Within DFT (LDA), cubic Mn₃ZnN in Pm-3m is found to have a density of states within about 0.4 eV of the Fermi energy of 0.977 states/eV per atom, a spin polarization P close to the Fermi level of -2.45 % and a highest spin moment of any atom of 0.995 μB. When Mn3ZnN (cubic, Pm-3m) is measured, the ordered moment is 0.617 μB (for Mn, 4.2 K, Mn I site). Within DFT (LDA), a zinc-for-lithium substitution (next to 4 Li, 1 Na and 3 Sc) in rhombohedral NaLi₆Sc in R-3m (on 1 of 24 sublattice sites) is found to have a density of states within about 0.4 eV of the Fermi energy of 0.741 states/eV per atom. hexagonal VSi₂ was studied in DFT-PBE, where its density of states within about 0.4 eV of the Fermi energy equals 0.473 states/eV per atom. Within DFT (r2SCAN), a cadmium-for-aluminum substitution (site 3 of 4) in orthorhombic W₃Al₅ in Pmmm (x_Cd = 5%) is found to have a density of states within about 0.4 eV of the Fermi energy of 0.518 states/eV per atom. Within DFT-PBE, triclinic Y₂AlSnSi₂ in P-1 is found to have a density of states within about 0.4 eV of the Fermi energy of 0.403 states/eV per atom. Within DFT-PBEsol, a bismuth-for-germanium substitution in orthorhombic Ta₂W₃Ge₂Si₈ in Fmm2 (x_Bi = 25%) is found to have a density of states within about 0.4 eV of the Fermi energy of 0.261 states/eV per atom. A sulfur-for-arsenic substitution (next to 6 Ir and 3 Sc) in hexagonal ScIrAs in P-62m (x_S = 16.7%) was studied in r2SCAN+rVV10, where its density of states within about 0.4 eV of the Fermi energy equals 0.382 states/eV per atom. A neutral sulfur vacancy in 2H-TaS₂ (24 atoms/cell) was studied in rev-vdW-DF2 (remark: doubtful), where its density of states within about 0.4 eV of the Fermi energy equals 0.499 states/eV per atom.